Computed values

gas-phase reaction Ru(acac)2(CO)2 → Ru(acac)2(CO) + CO, acac: acetylacetonate by r2SCAN+rVV10//PBE0-D3(BJ) (remark: the same calculation in ωB97M-V missed its lab check) → reaction enthalpy at 298 K 200.2 kJ/mol
gaseous GeCl2(NEt2)⁻, singlet, anion of: dichloro(diethylamido)germanium by ωB97X-D3(BJ) → charge on the Ge atom from Hirshfeld population analysis (HPA) 0.09 e, least positive Hirshfeld charge at a single Cl center -0.38 e, maximum Hirshfeld partial charge among the Cl atoms -0.34 e, total Hirshfeld charge of the N(C2H5)2 fragment -0.36 e
amorphous In-Ga-Zn oxide (In:Ga:Zn = 1:1:2), O atom (bonded to 1 In, 1 Ga and 2 Zn; 3.99 Å from the defect) at an O vacancy holding one H (charge +1; as H on metal; the missing O was bonded to 1 Ga and 2 Zn; nearest metals Zn at 1.7 Å, Zn at 1.8 Å, Ga at 2.6 Å, Zn at 3.1 Å and Ga at 3.2 Å) by LAK on r2SCAN geometries (remark: such values missed their lab check; a learned potential made the glass) → ¹⁷O quadrupolar coupling constant C_Q 2.52 MHz
PtAg3 in Pm-3m, No. 221, (001)-oriented single crystal, current in the (001) plane at 90° to [100], completely diffuse boundary scattering at the surfaces by r2SCAN + a Boltzmann size-effect model (remark: not checked against measurements; its bulk resistivity comes from a calculation that missed its lab check) → ρ_film (5 nm, 295 K) 11.0 μΩ cm, ρ_film (10 nm, 295 K) 7.11 μΩ cm, ρ_film (20 nm, 295 K) 4.96 μΩ cm
a free-standing (-111) film of 5 cation layers cut from monoclinic (P21/c) ZrO2, with 4 × (O replaced by NH) on each face per 44 Å² cell by r2SCAN+rVV10 (remark: not checked against measurements) → mean cation–anion bond length in cation layer 1 (numbered from the surface, average of the two faces) 2.170 angstrom, mean cation–anion bond length in cation layer 2 (numbered from the surface, average of the two faces) 2.146 angstrom, mean cation–anion bond length in cation layer 3 (numbered from the surface, average of the two faces) 2.141 angstrom
low-density a-InGaZnO4 model with ρ = 5.24 g·cm⁻³, O atom (bonded to 1 In and 2 Ga; 3.36 Å from the defect) at an O vacancy holding one H (charge -1; as H on metal; the missing O was bonded to 2 In, 1 Ga and 1 Zn; nearest metals Zn at 1.8 Å, Ga at 1.9 Å, In at 2.0 Å, In at 2.6 Å and In at 3.8 Å) by HSE06 on r2SCAN geometries (remark: such values missed their lab check; a learned potential made the glass; it may ionize in a larger cell; metals trap two of the electrons, and in HSE06 such forms are almost never as stable as charge +1) → ¹⁷O quadrupolar coupling constant C_Q 6.12 MHz
amorphous Ga-Zn oxide (Ga:Zn = 5:1), Ga atom (bonded to 5 O at 1.83 to 2.15 Å), defect-free, quenched sample 1 by LAK on r2SCAN geometries (remark: such values missed their lab check; a learned potential made the glass) → NQCC C_Q for Ga-71 -19.6 MHz
ZrN in Fm-3m, No. 225, Ru impurity, chemical potentials bounded by the elemental phases or spontaneous vacancy formation, competing compounds not considered by PBEsol on r2SCAN geometries (remark: not checked against measurements) → equilibrium Ea for interstitial diffusion from the ground-state site, Zr-rich 5.06 eV, equilibrium Ea for interstitial diffusion from the ground-state site, N-rich 7.18 eV
clean m-HfO2(-111), F atom (bonded to Hf of the surface) of reacted MoF6 (split into F5Mo (on Hf and O) and F (on Hf)), surface concentration Γ = 0.76 nm⁻² by r2SCAN ΔSCF on r2SCAN+rVV10 geometries (remark: not checked against measurements; other products may be lower) → EB(F 1s) − EB(F 1s, F bonded to Mo in MoF6 gas) -4.05 eV, F 1s binding-energy shift excluding final-state relaxation, relative to F bound to Mo in gaseous MoF6 -2.98 eV, final-state contribution to the F 1s core-level shift relative to F bonded to Mo in gas-phase MoF6 -1.07 eV
α-cristobalite SiO2(101) with 4.9 single silanols per nm², Si atom (bonded to 2 H, and to O of the surface) of intact adsorbed SiH2, coverage 0.61 per nm² by HSE06 ΔSCF on r2SCAN+rVV10 geometries (remark: its lab check passed, but had no case like this; at best metastable, as a reacted form is lower) → Si 2p3/2 BE (vs. E_vac of the adsorbate-free surface, one-point calibration to experiment) 106.11 eV, Si 2p3/2 binding energy shift relative to the substrate peak -2.58 eV
oxygen interstitial (O_i) in amorphous In-Zn oxide with In:Zn = 1:1, at a site where it rests at charge 0 as a peroxide ion, with O bonded to Zn at 1.94 Å, In at 2.22 Å, Zn at 2.38 Å, and O bonded to Zn at 1.95 Å, In at 2.28 Å, Zn at 2.47 Å, Fermi level at the conduction band minimum, against ½O2 by DD-PBE0 (remark: a learned potential made the glass; not checked against measurements, and a related check on crystals missed; a single hole may be bound too weakly; one site in one model) → formation energy at charge -1 0.73 eV
Ru(CO)5(g) = Ru(s) + 5 CO(g) by r2SCAN+rVV10//rev-vdW-DF2 (remark: this method missed its lab check, putting depositions too far uphill) → reaction energy without zero-point or thermal corrections 3.63 eV, ΔG at 200 °C with each gas at 1 bar 0.71 eV, ΔG at 300 °C with each gas at 1 bar 0.15 eV, ΔG at 400 °C with each gas at 1 bar -0.39 eV
amorphous In-Ga-Zn oxide (In:Ga:Zn = 10:1:1), O atom (neighbours In at 2.09 Å (which has 5 O), In at 2.16 Å (6 O), In at 2.19 Å (6 O), In at 2.38 Å (5 O)), defect-free, quenched sample 4, 1 eV broadening, energy scale calibrated to ZnO's measured peak by r2SCAN with half a core hole (remark: not checked against measurements; a learned potential made the glass) → peak absorption cross section at the oxygen K edge (1st peak out of 2) 1.56 Mb, cross section at the 2nd of 2 maxima in the O K-edge NEXAFS 0.81 Mb
A-La2O3, (H_i–H_i) defect complex, O site (4 × La, 2.37–2.45 Å), q = +2 by r²SCAN (remark: such values missed their lab check) → initial-state ΔBE(O 1s) vs. defect-free crystal (single atom at r = 3.8 Å from defect center) 0.34 eV, initial-state ΔBE(O 1s) vs. defect-free crystal (single atom at r = 4.1 Å from defect center) 0.22 eV
amorphous In-Ga-Zn oxide (In:Ga:Zn = 4:2:3), Zn atom (bonded to 4 O; 2.90 Å from the defect) at interstitial H (charge +1; as a hydroxyl; nearest metals In at 2.6 Å, In at 2.7 Å, Zn at 2.9 Å, In at 3.2 Å and In at 3.3 Å) by r²SCAN (remark: such values missed their lab check; a learned potential made the glass) → ⁶⁷Zn NQCC (C_Q) 37.2 MHz, electric field gradient asymmetry parameter 0.33
gas-phase reaction Si(GeH3)Cl3 → SiCl3 + GeH3 by PBE0-D3(BJ) → bond-breaking enthalpy at 298 K 299.2 kJ/mol, ΔrS(298 K, 1 bar) 165 J/(mol K)